DFT results

Task: estimate the PBEsol result for Ce-doped monoclinic HfO₂ (P21/c) with 12.5% of cation sites substituted (clamped to the polar phase's (001) plane at -2% biaxial strain, in its own lowest orientation, one quasi-random Hf28Ce4O64 cell) (remark: not checked against measurements; the monoclinic phase is strongly distorted).
Answer: calculated band gap Eg (counting any defect levels) 2.27 eV

Task: estimate the HSE06 on r²SCAN+rVV10 geometries result for polar orthorhombic HfO₂ (space group 29) with cation-site Mg at 6.25% and compensating O vacancies on 3.12% of the O sublattice ((111) film at 0% biaxial strain, one quasi-random Hf30Mg2O62 cell, uniform polarization reversal through the tetragonal structure) (remark: the tetragonal structure is distorted).
Answer: calculated band gap Eg (at the transition state) 5.86 eV

Task: estimate the DD-PBE0 on r²SCAN+rVV10 geometries result for V-doped anatase TiO₂ (4 V on Ti sites and 1 Ti vacancy per 12 formula units) (lowest arrangement found, stress-free, space group P1) (remark: not checked against measurements).
Answer: calculated band gap Eg 3.12 eV

Task: estimate the LDA result for rock salt AlN with Be on 8.33% of the cation sites and Hf on 8.33% of the cation sites (stress-free, one quasi-random Al40Be4Hf4N48 cell) (remark: the same calculation in HSE06 missed its lab check).
Answer: calculated band gap Eg (counting any defect levels) 2.19 eV

Task: estimate the HSE06 on r²SCAN+rVV10 geometries result for wurtzite GaN with Gd on 33.3% of the cation sites ((0001) film at +1% biaxial strain, one quasi-random Ga32Gd16N48 cell, uniform polarization reversal through the layered hexagonal structure) (remark: 4f levels left out).
Answer: calculated band gap Eg (at the transition state) 2.36 eV

Task: estimate the HSE06 on r²SCAN+rVV10 geometries result for O-deficient, Sc-doped monoclinic HfO₂ (P21/c), 12.5% of cation sites holding Sc and 3.12% of O sites empty for charge neutrality (clamped to the polar phase's (001) plane at +2% biaxial strain, in its own lowest orientation, one quasi-random Hf28Sc4O62 cell) (remark: not checked against measurements).
Answer: calculated band gap Eg (counting any defect levels) 5.06 eV

Task: estimate the HSE06 on r²SCAN+rVV10 geometries result for ZnO:Na,Y (4.17 and 4.17 cat%, respectively), layered hexagonal structure with the layers fixed flat (stress-free, one quasi-random Zn44Na2Y2O48 cell) (remark: this method missed its lab check).
Answer: calculated band gap Eg (counting any defect levels) 2.68 eV

Task: estimate the HSE06 on r²SCAN+rVV10 geometries result for wz-GaN with a cation-site In concentration of 16.7% ((0001) film at -2% biaxial strain, one quasi-random Ga40In8N48 cell, uniform polarization reversal through the layered hexagonal structure).
Answer: calculated band gap Eg (at the transition state) 2.73 eV

Q: What does HSE06 on r²SCAN+rVV10 geometries give for Se-substituted polar orthorhombic HfO₂ (Pca2_1) with Se on 1.56% of the anion sites (stress-free, Hf32O63Se cell) (remark: not checked against measurements)?
A: The calculated band gap Eg (counting any defect levels) is 4.59 eV.

Q: What does HSE06 on r²SCAN+rVV10 geometries give for antipolar orthorhombic (Pbca) Hf0.5Zr0.5O2 with Ba on 6.25% of the cation sites and compensating vacancies on 3.12% of the O sites (clamped to the polar phase's (111) plane at 0% biaxial strain, in its own lowest orientation, one quasi-random Hf15Zr15Ba2O62 cell) (remark: not checked against measurements)?
A: The calculated band gap Eg (counting any defect levels) is 5.49 eV.

Q: What does LDA give for AbC AcB-stacked antiparallel bilayer CaCl₂ of CdI₂ type (sites lettered from the bottom, anions in capitals) (remark: not checked against measurements)?
A: The calculated band gap Eg is 5.20 eV.

Q: What does DD-PBE0 on r²SCAN+rVV10 geometries give for a CaTiO₃–CaHfO₃ perovskite superlattice with (111) orientation (3 and 1 cation planes in turn, stress-free, space group P21/c) (remark: not checked against measurements)?
A: The calculated band gap Eg is 4.27 eV.

Q: What does r²SCAN+rVV10 give for Ce-doped antipolar orthorhombic Pbca HfO₂ with 6.25% of the cation sites occupied by Ce (clamped to the polar phase's (001) plane at +3% biaxial strain, in its own lowest orientation, one quasi-random Hf30Ce2O64 cell) (remark: not checked against measurements)?
A: The calculated band gap Eg (counting any defect levels) is 2.36 eV.

Q: What does r²SCAN+rVV10 give for HfO₂ with the monoclinic P21/c structure and dual cation substitution by Sr (6.25%) and Ta (12.5%) (stress-free, one quasi-random Hf26Ta4Sr2O64 cell) (remark: not checked against measurements)?
A: The calculated band gap Eg (counting any defect levels) is 4.02 eV.

Q: What does r²SCAN+rVV10 give for monoclinic (P21/c) HfO2 with Ho on 12.5% of the cation sites and compensating vacancies on 3.12% of the O sites (stress-free, one quasi-random Hf28Ho4O62 cell) (remark: not checked against measurements; 4f levels left out)?
A: The calculated band gap Eg (counting any defect levels) is 4.17 eV.

Task: estimate the HSE06 on r²SCAN+rVV10 geometries result for ZrO₂:(Ca,Nb) in the polar Pca2₁ phase, on 3.12% and 6.25% of cation sites respectively (stress-free, one quasi-random Zr29Nb2CaO64 cell, uniform polarization reversal with the polar and spacer layers swapping roles) (remark: the band's highest image may be no saddle; another path to the same state is lower).
Answer: calculated band gap Eg (at the transition state) 5.19 eV

Q: What does HSE06 on r²SCAN+rVV10 geometries give for Ce-doped layered hexagonal Zn₀.₆₇Mg₀.₃₃O with charge-compensating cation vacancies (Ce on 4.17%, vacancies on 4.17% of cation sites), layers held flat (stress-free, one quasi-random Zn28Mg16Ce2O48 cell) (remark: this method missed its lab check)?
A: The calculated band gap Eg (counting any defect levels) is 3.14 eV.

Task: estimate the HSE06 on r²SCAN+rVV10 geometries result for polar orthorhombic HfO₂ (space group 29) with cation-site Sc at 6.25% and compensating O vacancies on 1.56% of the O sublattice ((001) film at +1% biaxial strain, one quasi-random Hf30Sc2O63 cell, uniform polarization reversal with oxygen crossing the cation planes, through Pbcm).
Answer: calculated band gap Eg (at the transition state) 4.88 eV

Q: What does HSE06 on r²SCAN+rVV10 geometries give for zinc- and silicon-codoped wurtzite Al₀.₇₅Sc₀.₂₅N, with 4.17% and 4.17% of cation sites occupied, respectively (stress-free, one quasi-random Al32Sc12Si2Zn2N48 cell, lowest unconstrained path found for polarization reversal in 48 formula units)?
A: The calculated band gap Eg (at the transition state) is 3.68 eV.

Q: What does HSE06 on r²SCAN+rVV10 geometries give for Mn-substituted ZnO in the zinc blende structure, with a Mn cation site fraction of 16.7% (stress-free, one quasi-random Zn40Mn8O48 cell) (remark: this method missed its lab check; an electronic state is unsure; a structure has almost no gap, so the k-mesh may be too coarse)?
A: The calculated band gap Eg (counting any defect levels) is 1.23 eV.

Task: estimate the HSE06 on r²SCAN+rVV10 geometries result for Hf₀.₅Zr₀.₅O₂:(Al,P) in the polar Pca2₁ phase, on 6.25% and 6.25% of cation sites respectively (stress-free, one quasi-random Hf14Zr14Al2P2O64 cell) (remark: not checked against measurements).
Answer: calculated band gap Eg (counting any defect levels) 5.43 eV

Task: estimate the LDA result for Mg/Nb-codoped Hf₀.₅Zr₀.₅O₂ in the antipolar Pbca phase, 6.25 cation% Mg and 12.5 cation% Nb (stress-free, one quasi-random Hf13Zr13Nb4Mg2O64 cell) (remark: not checked against measurements).
Answer: calculated band gap Eg (counting any defect levels) 2.74 eV

Task: estimate the HSE06 on r²SCAN+rVV10 geometries result for Hf₀.₅Zr₀.₅O₂, polar orthorhombic phase (Pca21) ((011) film at -1% biaxial strain, one quasi-random Hf16Zr16O64 cell, lowest unconstrained path found for polarization reversal in 32 formula units).
Answer: calculated band gap Eg (at the transition state) 5.79 eV

Task: estimate the r²SCAN+rVV10 result for Si/Ce-codoped HfO₂ in the antipolar Pbca phase, 6.25 cation% Si and 6.25 cation% Ce (stress-free, one quasi-random Hf28Si2Ce2O64 cell) (remark: not checked against measurements).
Answer: calculated band gap Eg (counting any defect levels) 2.18 eV

Task: estimate the HSE06 on r²SCAN+rVV10 geometries result for polar orthorhombic HfO₂ (space group 29) with cation-site Er at 6.25% and compensating O vacancies on 1.56% of the O sublattice ((001) film at 0% biaxial strain, one quasi-random Hf30Er2O63 cell, lowest unconstrained path found for polarization reversal in 32 formula units) (remark: 4f levels left out).
Answer: calculated band gap Eg (at the transition state) 5.24 eV

Q: What does HSE06 on r²SCAN+rVV10 geometries give for Ce-substituted Pca2₁ Hf₀.₅Zr₀.₅O₂, 12.5% of cation sites ((001) film at 0% biaxial strain, one quasi-random Hf14Zr14Ce4O64 cell, lowest unconstrained path found for polarization reversal in 32 formula units)?
A: The calculated band gap Eg (at the transition state) is 4.03 eV.

Q: What does HSE06 on r²SCAN+rVV10 geometries give for antipolar orthorhombic ZrO₂ (space group 61, Pbca) with Al occupying 12.5% of cation sites and compensating vacancies on 3.12% of O sites, dopant layers filling adjacent cation planes in turn along the polar phase's b axis (stress-free, Zr28Al4O62 cell) (remark: not checked against measurements)?
A: The calculated band gap Eg (counting any defect levels) is 5.16 eV.

Q: What does DD-PBE0 on r²SCAN+rVV10 geometries give for perovskite-type CaTiO₃ with 2 Nd and 1 vacancy, both on the Ca sublattice, per 8 formula units (lowest arrangement found, stress-free, space group Pmm2) (remark: not checked against measurements; 4f levels left out)?
A: The calculated band gap Eg is 4.00 eV.

Task: estimate the DD-PBE0 on r²SCAN+rVV10 geometries result for rutile TiO2 with 1 Lu for Ti and 1 interstitial H in 16 formula units (lowest arrangement found, stress-free, space group P1) (remark: not checked against measurements; the rutile cell can't hold a distortion that may lower it; 4f levels left out).
Answer: calculated band gap Eg 3.18 eV

Task: estimate the PBEsol result for zinc blende GaN with Be on 16.7% of the cation sites and Hf on 16.7% of the cation sites (stress-free, one quasi-random Ga32Be8Hf8N48 cell) (remark: the same calculation in HSE06 missed its lab check).
Answer: calculated band gap Eg (counting any defect levels) 2.25 eV

Task: estimate the optB86b-vdW result for an antiparallel heterostructure with CdI₂-type ZnCl₂ as the upper layer and HfS₂ as the lower layer, AbC BaC stacked (sites lettered from the bottom, anions in capitals, strained to a common lattice) (remark: not checked against measurements).
Answer: calculated band gap Eg 1.07 eV

Q: What does r²SCAN+rVV10 give for Zn/W co-doped zinc-blende AlN (12.5% Zn and 4.17% W, as fractions of cation sites) (stress-free, one quasi-random Al40Zn6W2N48 cell) (remark: the same calculation in HSE06 missed its lab check)?
A: The calculated band gap Eg (counting any defect levels) is 1.03 eV.